crystal	symmetry	system	theory	remark	E_f [eV]
Sc4PSe2S	P2/m	neutral Se-on-P antisite, 32-atom cell, from the pure elements	DFT-HSE06	doubtful: it includes the strain energy of another functional's geometry	0.38
ScGe3 (scandium germanide)	Cmcm	neutral interstitial nitrogen (N_i), 32-atom cell, Sc-rich	DFT-HSE06	doubtful: it includes the strain energy of another functional's geometry	0.81
Ta5Ga2Si (tantalum gallium silicide)	Fmmm	neutral vacancy on the silicon sublattice (V_Si), 32-atom cell, from the pure elements	DFT-PBEsol	doubtful: it relaxed to a cell whose proportions differ from the given one's by over 8%	5.43
Nb3MoN4	P-6m2	neutral Nb vacancy (site 1 of 2), 32-atom cell, from the pure elements	PET-MAD-S 1.6 (machine-learned potential)	-	1.85
Hf5ZrC2N4	P-3m1	neutral vacancy on the hafnium sublattice (V_Hf) (site 1 of 3), 36-atom cell, from the pure elements	DFT-PBEsol	-	2.89
Bi2Sb2S3Te3	-	neutral bismuth-on-tellurium antisite (Bi_Te) (next to 2 Bi and 1 Sb) in a sheet, 20-atom cell, from the pure elements	LAK	doubtful: it includes the strain energy of another functional's geometry	0.85
LaPd2O4 (lanthanum palladium oxide)	I4_1/a	neutral interstitial oxygen (O_i), 28-atom cell, from the pure elements	DFT-HSE06	doubtful: it includes the strain energy of another functional's geometry	1.77
Cd2HgSe3 (cadmium mercury selenide)	R3	neutral vacancy on the cadmium sublattice (V_Cd) (site 2 of 2), 24-atom cell, from the pure elements	r2SCAN+D3(BJ)	-	3.59
RhAl6Ge2 (rhodium aluminum germanide)	P31m	neutral rhodium-on-germanium antisite (Rh_Ge), 54-atom cell, from the pure elements	DFT-PBEsol	-	-2.14
La3Rh7Au2	C2/m	neutral La-on-Au antisite, 36-atom cell, from the pure elements	DFT-HSE06	doubtful: it includes the strain energy of another functional's geometry	-0.35
Zr2GaN	R3m	neutral Zr vacancy (site 1 of 2), 28-atom cell, from the pure elements	r2SCAN-L	doubtful: it includes the strain energy of another functional's geometry	3.23
InGa7P5As3	Pm	neutral vacancy on the gallium sublattice (V_Ga) (site 6 of 7), 32-atom cell, from the pure elements	DFT (LDA)	doubtful: it includes the strain energy of another functional's geometry	4.14
Ta-Cr-Mn-Al compound Ta2CrMn8Al	P3m1	neutral vacancy on the tantalum sublattice (V_Ta) (next to 3 Al, 12 Mn and 1 Ta), 36-atom cell, from the pure elements	PET-OMat-S (machine-learned potential)	-	4.01
K2NaCoN6O12	Fm-3	neutral interstitial hydrogen (H_i), 44-atom cell, from the pure elements	SCAN+rVV10	doubtful: it includes the strain energy of another functional's geometry	0.40
Pd-Cu-Sn compound PdCuSn4	Fmmm	neutral interstitial boron (B_i), 24-atom cell, from the pure elements	PET-MAD-S 1.6 (machine-learned potential)	-	2.40
Ti-Rh compound Ti4Rh3	R-3	neutral vacancy on the rhodium sublattice (V_Rh), 28-atom cell, Rh-rich	r2SCAN+D3(BJ)-ATM	-	2.34